Calculated properties

According to r2SCAN, Cl replacing C (site 2 of 3) in rhombohedral Zr2W2C3 (R3m, rhombohedral) (1-in-12 replacement) has a lattice constant a of 3.218 Å, a lattice constant c of 30.86 Å, a mean distance from the doped site to its 6 nearest neighbours of 2.547 Å and a change in volume per atom of 3.853 %.

At the PET-OMAD-S (machine-learned potential) level, orthorhombic PtPdSi2 (Pmn21, orthorhombic) shows a volume of 14.7 Å³/atom.

According to r2SCAN, Sb replacing S in orthorhombic CsCNS (Pnma, orthorhombic) (12.5% Sb-doped) (remark: doubtful) has a largest spin moment on one atom of 0.104 μB.

According to r2SCAN+SOC, the (0001) facet of hexagonal diamond Sn (P63/mmc, hexagonal) (3.8 Å thick hydrogen-passivated film) has an ionization energy of 4.82 eV.

According to PW91, tetragonal TlInSe2 (I4/mcm, tetragonal) (remark: doubtful: it includes the strain energy of another functional's geometry) has a formation energy of -0.51 eV/atom.

According to PBEsol, O substituting for N in rock-salt ZrN (Fm-3m) (1 in 16) has a density of states within about 0.4 eV of the Fermi level of 0.311 states/eV per atom.

At the PBEsol level, the (110) facet of cubic Ni2CuZn (Fm-3m, cubic) (6.1-Å-thick slab) (remark: doubtful: it includes the strain energy of another functional's geometry) shows a surface energy of 2.04 J/m2.

Experimentally, TiO2 (phase not stated) has an electron affinity of 4.1 eV (from conduction band minimum versus vacuum). According to AM05, the (001) facet of orthorhombic TiO2 (Pnma, orthorhombic) (18.1-Å-thick slab) has an electron affinity of 3.78 eV.

According to PET-MAD-S 1.6 (machine-learned potential), Sc8YGaN10 (P2/m) has a volume of 11.5 Å³/atom.

At the MACE-MPA-0 (machine-learned potential) level, a neutral C monovacancy (next to 6 Hf) in trigonal HfTaAlC (P-3m1, trigonal) (pure-element reservoirs, 32-atom supercell) shows a formation energy of 2.75 eV.

According to PW91, the (001) facet of orthorhombic Ti4NbN5 (Immm, orthorhombic) (7.6-Å-thick slab) has a density of states within about 0.2 eV of the Fermi level of 0.595 states/eV per atom.

At the PBE+D3(BJ) level, Ga3Al3AsP2Sb3 (P31m) shows a mean electron effective mass of 0.18 m_e.